Calculated properties

Within DFT (PBEsol), Sc4Te5Se (space group C2) is found to have an energy of mixing ΔE_mix (reference states: Sc2Te3 and Sc2Se3, both in space group R-3c) of 11.72 meV/atom.